Simulation summary

Crystal	System	Theory	Remark	Result
N(Si)2 dangling-bond defect near the interfaces of Si₃N₄ with the polar faces of GaN	5.2 Å into the amorphous Si3N4 from interface 1, the Ga face, (0001), of GaN against Si3N4, total charge 0, reaction: N• + H2 → N-H + H	r²SCAN	one path at one site in one model; not checked against measurements	forward barrier 0.61 eV; reverse barrier 0.71 eV; reaction energy (final less initial state) -0.10 eV
C dangling bond with threefold Si back-bonding near the nitrided SiO₂/4H-SiC interfaces on the polar c-plane faces	0.9 Å into the 4H-SiC from interface 2, the C face, (000-1), of 4H-SiC against nitrided SiO2, total charge 0, reaction: C• + H2 → C-H + H	r2SCAN+rVV10	one path at one site in one model; the same calculation in HSE06 missed its lab check	forward barrier 0.12 eV; reverse barrier 0.08 eV; reaction energy (final less initial state) 0.04 eV
regular As-As bond near the Al₂O₃/As-terminated In₀.₅Ga₀.₅As(001) interface	1.2 Å into the In0.5Ga0.5As from interface 2, the lower As-terminated (001) face of In0.5Ga0.5As against Al2O3, total charge +1, reaction: among the atoms of As-H-As, a step that breaks As-As and As-H and forms As-As and O-H	HISS	one path at one site in one model; a more direct path may be much lower; more than one step, with one saddle converged; not checked against measurements	forward barrier 2.02 eV; reverse barrier 0.81 eV
a Si dangling bond (backed by two Ge and one Si) near the interface of HfO2/SiO2 on Si0.75Ge0.25(001) strained to Si	0.6 Å into the Si0.75Ge0.25 from interface 4, the lower (001) face of Si0.75Ge0.25 against SiO2, total charge 0, reaction: Si-H + HF → Si-F + H2	HISS	one path at one site in one model; not checked against measurements	forward barrier 1.86 eV
•Si≡O3 defect near the interface of SiO₂ on Si-strained Si₀.₇₅Ge₀.₂₅(001)	3.6 Å into the amorphous SiO2 from interface 2, total charge 0, reaction: Si-F + H2O → Si-OH + HF	r2SCAN+rVV10	one path at one site in one model; not checked against measurements	forward barrier 1.26 eV
host In-O bond close to the interface of an amorphous Al₂O₃ film on amorphous InGaZnO₄	2.0 Å into the amorphous InGaZnO4 from interface 1, total charge 0, reaction: In-O + H2O → In-OH + H-O	r2SCAN+rVV10	one path at one site in one model; the bonds that change differ from those named; not checked against measurements	forward barrier 0.26 eV; reverse barrier 0.41 eV; reaction energy (final less initial state) -0.16 eV
host Ga-O bond close to the interface of an amorphous Al₂O₃ film on amorphous In₃GaZn₂O₈	0.4 Å into the amorphous Al2O3 from interface 1, total charge 0, reaction: Ga-O + NH3 → Ga-NH2 + H-O	HISS	one path at one site in one model; a doubtful saddle; no saddle lies above both ends; not checked against measurements	forward barrier 1.60 eV
host Ga-O bond close to the interface of an amorphous HfO₂ film on amorphous InGa₃Zn₂O₈	1.6 Å into the amorphous InGa3Zn2O8 from interface 2, total charge 0, reaction: among the atoms of Ga-O + H2, a step that breaks Ga-O, In-O, In-O, Hf-O, Hf-H and H-H and forms In-H, O-Hf and O-H	r²SCAN	one path at one site in one model; a more direct path may be much lower; the reactants have a lower arrangement; not checked against measurements	forward barrier 1.18 eV
a regular Zr-O bond near the interface of amorphous ZrO2 on amorphous SiO2	2.1 Å into the amorphous ZrO2 from interface 1, total charge 0, reaction: Zr-O + H2O → Zr-OH + H-O	HISS	one path at one site in one model; the bonds that change differ from those named; an end point may not be fully relaxed; may include a change elsewhere in the stack; more than one step, with one saddle converged; not checked against measurements	forward barrier 2.10 eV
threefold-coordinated Ge atom bonded to two Ge and one O, close to the HfO₂/Ge(001) interface	0.4 Å into the Ge from interface 2, the lower (001) face of Ge against HfO2, total charge 0, reaction: Ge• + H2 → Ge-H + H	LC-ωPBE	one path at one site in one model; the released atom ends up bonded, not free; the start is hardly a minimum; not checked against measurements	forward barrier 0.01 eV
threefold-coordinated Ge atom bonded to two Ge and one O, close to the GeO₂/Ge(001) interface	0.9 Å into the Ge from interface 1, total charge +1, reaction: Ge-H + H on an anion → bare Ge + H2	r²SCAN	one path at one site in one model; the reactants have a lower arrangement; not checked against measurements	forward barrier 0.82 eV; reaction energy (final less initial state) 0.70 eV
normal Si-Si bond close to the Si(001)/SiO₂ interface in model 2	1.9 Å into the Si from interface 1, total charge 0, reaction: Si-Si + H2 → Si-H + H-Si	HISS	one path at one site in one model; not checked against measurements	forward barrier 2.07 eV; reverse barrier 2.30 eV; reaction energy (final less initial state) -0.22 eV
an O vacancy near the interface of HfO2 on Si(001)	0.3 Å into the amorphous HfO2 from interface 1, the upper (001) face of Si against HfO2, total charge 0, reaction: among the atoms of the O vacancy + H2, a step that breaks Si-H, Si-H and O-Hf and forms Si-H and Si-H	r²SCAN	one path at one site in one model; a more direct path may be much lower; not checked against measurements	forward barrier 1.12 eV; reverse barrier 0.82 eV
missing O atom near the interface of an Al₂O₃ film on Si(001)	0.2 Å into the amorphous Al2O3 from interface 1, the upper (001) face of Si against Al2O3, total charge 0, reaction: among the atoms of the O vacancy + H2, a step that breaks Si-Si, Al-O, O-Al, O-Al and H-H and forms Si-H, Si-H, Si-H and Al-H	RPBE	one path at one site in one model; a more direct path may be much lower; not checked against measurements	forward barrier 1.70 eV; reverse barrier 1.08 eV
V_O near the Al₂O₃/GaAs(001) interface (As-terminated GaAs)	1.8 Å into the amorphous Al2O3 from interface 1, the upper As-terminated (001) face of GaAs against Al2O3, total charge +1, reaction: H in the O vacancy → the vacancy + H on a nearby anion	HSE06	one path at one site in one model; not checked against measurements	forward barrier 1.98 eV; reverse barrier 0.97 eV; reaction energy (final less initial state) 1.02 eV
an O vacancy near the interface of amorphous Al2O3 on amorphous SiO2	5.2 Å into the amorphous Al2O3 from interface 1, total charge +1, reaction: H in the O vacancy → the vacancy + H on a nearby anion	HISS	one path at one site in one model; not checked against measurements	forward barrier 3.45 eV
O vacancy in the vicinity of the a-InGaZnO₄/a-SiO₂ interface	0.8 Å into the amorphous InGaZnO4 from interface 1, total charge +2, reaction: among the atoms of H in the O vacancy + H on a nearby anion, a step that breaks In-O, Zn-O, Zn-O, O-H and Si-H and forms Ga-O, In-O, Zn-O, O-H and Si-H	HISS	one path at one site in one model; a more direct path may be much lower; an end point may not be fully relaxed; may include a change elsewhere in the stack; more than one step, with one saddle converged; the path dips below its start; the reactants have a lower arrangement; not checked against measurements	forward barrier 0.32 eV
O vacancy in the vicinity of the a-In₃GaZn₂O₈/a-HfO₂ interface	6.3 Å into the amorphous In3GaZn2O8 from interface 2, total charge +1, reaction: H in the O vacancy → the vacancy + H on a nearby anion	HISS	one path at one site in one model; may include a change elsewhere in the stack; not checked against measurements	forward barrier 1.74 eV
defect-free O site near the all-amorphous interface of Al₂O₃ on InGaZn₄O₇	3.0 Å into the amorphous Al2O3 from interface 1, total charge +1, reaction: O-H → H on another O, sought towards the channel's middle	r²SCAN	one path at one site in one model; not checked against measurements	forward barrier 0.32 eV; reverse barrier 1.62 eV; reaction energy (final less initial state) -1.31 eV
HfO₂/SiO₂/Si(110)	Si dangling bond (backed by three Si, a centre of the Pb family) near the interface, 0.7 Å into the Si from interface 1, the upper (110) face of Si against SiO2, total charge 0, reaction: Si• + H2 → Si-H + H	RPBE	one path at one site in one model; a doubtful saddle; no saddle lies above both ends; the same calculation in HSE06 missed its lab check	forward barrier 1.12 eV
an O vacancy near the interface of amorphous HfO2 on amorphous InGaZn4O7	6.7 Å into the amorphous InGaZn4O7 from interface 1, total charge +1, reaction: H in the O vacancy → the vacancy + H on a nearby anion	HISS	one path at one site in one model; not checked against measurements	forward barrier 1.26 eV
Ga3≡N• dangling bond near the Al₂O₃/GaN(0001) interface	1.1 Å into the GaN from interface 2, the N face, (000-1), of GaN against Al2O3, total charge 0, reaction: N-H → bare N + H on a nearby anion	r²SCAN	one path at one site in one model; not checked against measurements	forward barrier 2.15 eV
SiO2 on Si0.5Ge0.5(001) strained to Si	Si dangling bond (backed by two Si and one Ge, a model of the Pb1 centre) near the interface, 1.0 Å into the Si0.5Ge0.5 from interface 1, total charge 0, reaction: Si• + H2 → Si-H + H	r2SCAN+rVV10	one path at one site in one model; the same calculation in HSE06 missed its lab check	forward barrier 1.22 eV; reverse barrier 0.08 eV; reaction energy (final less initial state) 1.14 eV
near-interface Ge dangling bond with two Si and one Ge back-bonds at SiO₂ on strain-relaxed Si₀.₂₅Ge₀.₇₅(001)	1.4 Å into the Si0.25Ge0.75 from interface 1, total charge +1, reaction: Ge-H + H on an anion → bare Ge + H2	r²SCAN	one path at one site in one model; the reactants have a lower arrangement; the same calculation in HSE06 missed its lab check	forward barrier 0.07 eV; reaction energy (final less initial state) -0.36 eV